* Ca2RuCu3Ge4 (space group P-4m2, no. 115): r2SCAN (remark: metallic, and in good metals electrons carry most of the heat) shear sound velocity 2.33 km/s, mean sound speed 2.62 km/s, Debye temperature T_D 301 K, κ_L,min 0.78 W/mK